Computed values

Crystal	Symmetry	System	Theory	Average nearest-neighbor distance [Å]	Film thickness (nucleus to nucleus) [Å]	Smallest interatomic separation [Å]
monoclinic yttrium orthoniobate(001) slab	P2/c, monoclinic	5.3 Å film	DFT-PBEsol	1.919	4.524	1.832